Computed values

formula	space group	functional	remark	result
Hf$_{10}$Ga$_{6}$N	P$\bar{3}$1m	GGA-PBEsol	-	wavenumber of the lowest-lying optical phonon at the Brillouin zone centre (negative if imaginary) 35.07 1/cm
ZrW$_{2}$C$_{3}$	Immm	GGA-PBEsol	-	E$_{form}$ -0.23 eV per atom
Mo$_{2}$Ru$_{5}$	R$\bar{3}$m	PET-OMAD-S (machine-learned potential)	without LO-TO splitting	maximum zone-center phonon frequency (no LO-TO splitting) 229 1/cm
C$_{5}$H$_{10}$N$_{2}$NiO$_{8}$	P$\bar{1}$	r2SCAN+rVV10	without LO-TO splitting	maximum zone-center phonon frequency (no LO-TO splitting) 3541 1/cm